crystal	space group	system	method	result
TiTaMnNi	F-43m	-0.5% biaxial strain in the (001) plane	r2SCAN+SOC	density of states within about 0.2 eV of the Fermi level 1.074 states/eV per atom; mean Fermi velocity 2.770 10⁵ m/s; energy relative to the unstrained cell 0.518 meV/atom; mean in-plane stress, positive in tension -1.253 GPa
Ba2Au2SnSbGe4	Amm2	-	optB86b-vdW	density of states within about 0.2 eV of the Fermi level 0.329 states/eV per atom
TiAuZn4	P6/mmm	-	DFT-r2SCAN	density of states within about 0.2 eV of the Fermi level 0.484 states/eV per atom; Drude plasma energy (mean over directions) 4.941 eV; Drude plasma energy (in the basal plane) 4.357 eV; Drude plasma energy (along c) 5.941 eV; resistivity times mean free path, ρλ (mean over directions) 11.46 10⁻¹⁶ Ω m²; resistivity times mean free path, ρλ (in the basal plane) 13.76 10⁻¹⁶ Ω m²
RuRh2Al3	P4/mmm	on the lattice of RuCo2Al3	r2SCAN+rVV10+SOC	density of states within about 0.2 eV of the Fermi level 0.222 states/eV per atom